Calculated properties

amorphous SiO2 surface bearing 4.1 OH groups per nm², reaction O-H* + Hf(NO3)4 → O-Hf(NO3)3* + HNO3 at a full inhibitor layer of (dimethylamino)trimethylsilane (bound by SiMe3(NMe2) + H* → SiC3H9* + C2H7N; 2.8 per nm²), lateral cell area: 1.45 nm² by rev-vdW-DF2//r2SCAN+rVV10 (remark: not checked against measurements; one patch of a glass that a learned potential made; the slab has a lower form) -> TS energy relative to separated reactants 1.78 eV, ΔE‡ (from the adsorbed state) 2.34 eV, shift of the transition-state energy by the inhibitor, inhibited less uninhibited surface, each at its best site 2.02 eV, reaction energy before product desorption, relative to the separated reactants 1.63 eV, ΔE_rxn (separated reactants → separated products) 1.60 eV